Computed values

- (0001)-oriented α-Al$_2$O$_3$ with a hydroxylated surface, 15.3 bridge-bonded OH per nm², reaction O-H* + BCl3 → O-BCl2* + HCl (first ligand exchange), lateral cell area of 1.37 nm²: ωB97M-V//r2SCAN+rVV10 (remark: not checked against measurements; other bonds change too) E(separated products) − E(separated reactants) -0.79 eV, reaction energy ΔE, separated reactants → adsorbed products (before desorption) -1.32 eV, ΔE$_{des}$ of the gaseous product 0.54 eV
- ordered Ge$_{0.25}$Si$_{0.75}$ [P$\bar{4}$m2], Cu$_{Ge}$, chemically ordered alloy: DD-RSH-CAM (remark: a further charge may be stable; this method missed its lab check) highest stable charge state 0.00 e
- low-density a-InGaZnO$_4$ (ρ = 5.24 g/cm³), Ga atom (bonded to 4 O; 3.91 Å from the defect) at interstitial H (charge -1; as H on metal; nearest metals In at 1.8 Å, Zn at 2.7 Å, Zn at 2.7 Å, Ga at 2.9 Å and Ga at 3.3 Å): HSE06 on r2SCAN geometries (remark: such values missed their lab check; a learned potential made the glass; usually not the lowest form at this charge) gallium-71 quadrupolar coupling C_Q 12.6 MHz
- Cl-doped amorphous Ga-Zn-O (one Cl_O, Ga:Zn = 2:1), O site, originally CN = 3 with r(O–Ga) = 1.84, 1.88 Å and r(O–Zn) = 1.96 Å: HSE06 (relaxed in HSE06) (remark: a learned potential made the glass; not checked against measurements; one site in one model; includes a lasting rearrangement of the glass) (+/-) CTL below the CBM -0.24 eV
- decomposition of adsorbed SiFCH$_3$ to adsorbed CH$_3$ and adsorbed SiF on the Mo(110) surface: optB88-vdW//rev-vdW-DF2 (remark: the same calculation in rev-vdW-DF2 missed its lab check) activation energy (E$_a$) relative to the adsorbed reactant state 0.32 eV
- fully OH-functionalized Si(111), one OH per top-layer atom, Hf atom (in Cl3Hf; bonded to 3 Cl, and to 3 O of the surface) of the adsorbed product of the step O-H* + HfCl4 → O-HfCl3* + HCl, adsorbed at a surface density of 0.87 × 10¹⁴ per cm²: r2SCAN ΔSCF on r2SCAN+rVV10 geometries (remark: not checked against measurements; an idealized termination; the product may have lower forms; less sure, as electrons probably drifted into a level that the hole pulls down; less sure for a transition metal in a compound) Hf 4f7/2 CLS relative to Hf coordinated to 4 Cl in an isolated HfCl$_4$ molecule -2.91 eV, Hf 4f7/2 core-level shift minus its initial-state part, relative to Hf bonded to 4 Cl in gas-phase HfCl$_4$ -1.49 eV
- gas-phase reaction Zr(NEtMe)4 + H2S → Zr(NEtMe)3(SH) + HNEtMe: transition-state theory on r2SCAN-D4//PBE0-D3(BJ) (remark: not checked against measurements; the barrier from the reactants' complex may be much higher) log10(k$_{obs}$/s⁻¹) under pseudo-first-order conditions, 100 Pa co-reactant, 200 °C 2.4, log10(k$_{obs}$/s⁻¹) under pseudo-first-order conditions, 100 Pa co-reactant, 300 °C 2.3, log10(k$_{obs}$/s⁻¹) under pseudo-first-order conditions, 100 Pa co-reactant, 400 °C 2.2
- isolated nickel adatom on an unsupported 2H-WS$_2$ monolayer: HSE06 (remark: such sites, shapes and spins missed their lab check) Δz of Ni above the outermost atomic plane (q = 0) 0.97 angstrom, q$_{Bader}$(Ni), charge state 0 0.29 e
- gas-phase reaction Si(nPr)Cl3 + NH3 → Si(nPr)Cl2(NH2) + HCl: transition-state theory on r2SCAN-D4//PBE0-D3(BJ) (remark: not checked against measurements; the barrier from the reactants' complex may be much higher) log10(k$_{obs}$/s⁻¹) under pseudo-first-order conditions, 100 Pa co-reactant, 200 °C -3.5, log10(k$_{obs}$/s⁻¹) under pseudo-first-order conditions, 100 Pa co-reactant, 300 °C -2.5, log10(k$_{obs}$/s⁻¹) under pseudo-first-order conditions, 100 Pa co-reactant, 400 °C -1.8
- In-Ga-Zn oxide (amorphous, 1:2:1 metal atomic ratio), In atom (with a share of the trapped electrons; neighbours O at 2.23, 2.24 and 2.33 Å; nearest metal Zn at 3.00 Å; 2.3 Å from the defect) at an O vacancy holding one H (charge -1; as H on metal; the missing O was bonded to 3 In and 1 Ga; nearest metals Ga at 2.3 Å, In at 2.3 Å, In at 2.4 Å, In at 2.5 Å and Zn at 3.1 Å): HSE06 ΔSCF on r2SCAN geometries (remark: not checked against measurements; a learned potential made the glass; it may ionize in a larger cell; metals trap two of the electrons, and in HSE06 such forms are almost never as stable as charge +1; includes a lasting rearrangement of the glass; without the cell's charged background, about 0.2 eV higher per unit of positive charge) indium 3d core-level binding energy minus its mean value in the film without defects -0.70 eV
- NbSi$_2$ [P6$_2$22], free-standing 0.22 nm thick (0001) film, 1 ML thick: r2SCAN (remark: this method missed its lab check on elements' work functions; magnetic here, unlike the bulk, perhaps spuriously) Φ 4.03 eV
- manganese-doped wurtzite ZnO (8.33% of cation sites), zero external stress, random alloy modelled by one Zn$_{44}$Mn$_4$O$_{48}$ SQS: HSE06 (remark: not checked against measurements) a lattice parameter 3.261 angstrom, c-axis lattice constant 5.235 angstrom
- thiophene adsorbed on α-cristobalite SiO2(101) with 2.4 OSiMe3 and 2.4 OH per nm², molecularly adsorbed at 0.61 per nm²: HSE06-D3//r2SCAN+rVV10 (remark: not checked against measurements; one of several forms of this termination) adsorption energy E$_{ads}$ (negative = exothermic) -0.58 eV
- In-Ga-Zn oxide (amorphous, 1:4:1 metal atomic ratio), O atom (bonded to 3 Ga; 2.96 Å from the defect) at an O vacancy (charge 0; the missing O was bonded to 1 In and 2 Ga; nearest metals Ga at 1.3 Å, Ga at 1.6 Å, In at 2.2 Å, In at 3.4 Å and Ga at 3.4 Å): r2SCAN (remark: such values missed their lab check; a learned potential made the glass) C_Q (e²qQ/h) of ¹⁷O 5.97 MHz, η$_Q$ 0.28
- Cl_O defect in a-In-Ga-Zn-O with a cation ratio of In:Ga:Zn = 1:1:2, at an O site originally bonded to In at 2.04 Å, Zn at 2.07 Å, Zn at 2.10 Å, In at 2.17 Å, Fermi level at the conduction band minimum, against ½Cl2 and ½O2: r2SCAN (remark: a learned potential made the glass; not checked against measurements; one site in one model; in a larger cell the conduction band may take its electrons; includes a lasting rearrangement of the glass) E$_{form}$, charge state -1 1.83 eV
- bilayer-stepped 4H-SiC(0001), otherwise H-saturated, reaction SiH4(g) → SiH3* + H* (dissociative adsorption) at two neighbouring atoms of a step's edge (bare C and bare C), lateral cell area of 2.62 nm²: r2SCAN+rVV10 (remark: its electronic state is in doubt) zero-point correction to E$_a$ from the adsorbed state -0.08 eV, zero-point vibrational energy (ZPVE) correction to the TS energy, relative to the separated reactants -0.06 eV
- 2×1-reconstructed, hydrogen-passivated silicon (001) surface under −1.5% epitaxial strain, neutral Sn atom on Si's site, lateral cell size 2.29 nm²: r2SCAN+rVV10 (remark: its k-points omit Γ, so the gap may be too wide) highest occupied level of the slab (with Sn in the top atomic layer, relative to vacuum) -4.99 eV, lowest unoccupied level of the slab (with Sn in the top atomic layer, relative to vacuum) -3.70 eV, highest occupied level of the slab (with Sn in the second atomic layer, relative to vacuum) -4.98 eV, lowest unoccupied level of the slab (with Sn in the second atomic layer, relative to vacuum) -3.69 eV
- F atom adsorbed on H-terminated Ru(0001) (one H per fcc hollow), adsorbate surface density 0.99 × 10¹⁸ m⁻²: r2SCAN+rVV10 (remark: at best metastable, as a reacted form is lower in r2SCAN+rVV10) deformation energy of the surface 0.33 eV, interaction energy (E$_{int}$) of the distorted fragments, adsorbate and surface -3.19 eV, nonlocal correlation contribution to the adsorption energy (dispersion) -0.09 eV, ΔE$_{ZPE}$ on adsorption 0.05 eV, harmonic wavenumber of the highest-frequency adsorbate mode 466 cm-1
- β-Si$_3$N$_4$, Ti$_{Si}$, electrically neutral, 1x10^20 defects/cc: HSE06 (partly with r2SCAN force constants) + T-matrix and Boltzmann transport (remark: the same calculation in r2SCAN missed its lab check; this method makes the pure crystal's conductivity far too high) 300 K lattice thermal conductivity k$_{⊥c}$ 83.3 W/m·K, c-axis lattice thermal conductivity κ$_L$ at 300 K 158 W/m·K
- Ruddlesden–Popper (RP) compound Sr$_5$Ti$_4$O$_{13}$, (001) film clamped to the lattice of SrRuO3, space group C2/c, the ideal Ruddlesden-Popper cell's axes a ≤ b: LDA (remark: not checked against measurements; functionals disagree on whether it's polar) ionic polarization calculated from formal charges 0.0 μC/cm2
- gas-phase ion-pair formation e⁻ + MgCp(SMe) → MgCp⁺ + SMe⁻ + e⁻: B2GP-PLYP-D3(BJ)//ωB97X-D3(BJ) (remark: not checked against measurements) thermochemical threshold at 0 K 8.08 eV
- (110) facet of Al$_3$Ta, Al-terminated, with adsorbed Al atoms, lateral cell area: 1.4 nm²: optB88-vdW//rev-vdW-DF2 (remark: not checked against measurements; lies above a mixture of thinner and denser layers in rev-vdW-DF2) mean energy of formation per adsorbate from Al(s) at 15.1 per nm² 0.02 eV
- wet-etch step in which HF in water breaks the Si-N bond of the SiCN cluster model Si(CH$_3$)(OH)$_2$-NHSiH$_3$, plus 3 explicit H2O, etchant conc. 1 M, proceeding associatively: r2SCAN-D4/SMD//B3LYP-D4 (remark: this method missed its lab check; the change with temperature is unreliable; ωB97M-V's Si-N barriers are far below those from measured etch rates) log10 of the Eyring rate constant per bond (s⁻¹) at 80 °C and 1 M etchant 4.7
- polar orthorhombic ZrO$_2$ (space group 29) with cation-site Mn at 6.25% and compensating O vacancies on 3.12% of the O sublattice, mechanically free, single SQS configuration Zr$_{30}$Mn$_2$O$_{62}$, uniform polarization flip, spacer layers turn polar and polar layers turn into spacers: HSE06 on r2SCAN+rVV10 geometries calculated band-gap energy (at the transition state) 3.77 eV